First-principles data

CaRhGaGe2 (space group I-4m2) | DFT-r2SCAN | Ca 3d contribution to N(E_F) in states per eV per Ca atom 0.25 | Rh 4d contribution to N(E_F) in states per eV per Rh atom 0.58 | Ga 4s contribution to N(E_F) in states per eV per Ga atom 0.022 | Ga 4p contribution to N(E_F) in states per eV per Ga atom 0.097 | Ge 4s contribution to N(E_F) in states per eV per Ge atom 0.023 | Ge 4p contribution to N(E_F) in states per eV per Ge atom 0.24